DFT results

V2MoO8 (Cmm2); r2SCAN; photon energy at which the absorption coefficient reaches 10 μm⁻¹: 2.619 eV; extinction coefficient κ (λ = 589 nm): 0.131; n(193 nm): 1.750
Pb4HgSeTe4 (I4/mmm); r2SCAN; photon energy at which the absorption coefficient reaches 10 μm⁻¹: 1.242 eV; reflectance at 589 nm: 60.20 %; extinction coefficient κ (λ = 589 nm): 3.717; n(193 nm): 1.208; extinction coefficient κ (λ = 193 nm): 1.260
pyrite-type GeN2 (Pa-3), [111] axis strained by -3%, remaining dimensions unchanged; r2SCANh; photon energy at which the absorption coefficient reaches 10 μm⁻¹: 5.175 eV; reflectance at 589 nm: 17.67 %; n(589 nm): 2.450; extinction coefficient κ (λ = 589 nm): 0.000; n(193 nm): 3.100; extinction coefficient κ (λ = 193 nm): 0.436
tantala (C2/m), applied [001]–[010] shear of +1.5%; r2SCAN (remark: doubtful: it relaxed to a cell whose proportions differ from the given one's by over 8%); photon energy at which the absorption coefficient reaches 10 μm⁻¹: 4.261 eV; reflectance at 589 nm: 11.27 %; n(589 nm): 2.011; extinction coefficient κ (λ = 589 nm): 0.000; n(193 nm): 2.281; extinction coefficient κ (λ = 193 nm): 1.111; vs expt.: unstrained Ta2O5 (phase not stated): refractive index = 2.28 (at 400 nm)